Computed values

r2SCAN+rVV10 predicts that WMoSe4 [P-6m2] has a shear modulus of 34.1 GPa, a Young's modulus E of 83.5 GPa, a Poisson's ratio of 0.22, a volumetric mass density of 7.97 g/cm3, a bulk modulus of 37.0 GPa and an A^U of 4.9.
r2SCAN gives TiRuIrAl [F-43m] a shear modulus of 149 GPa, a Young's modulus E of 372 GPa, a Poisson's ratio of 0.25, a volumetric mass density of 11 g/cm3, a bulk modulus of 246 GPa and an A^U of 0.01.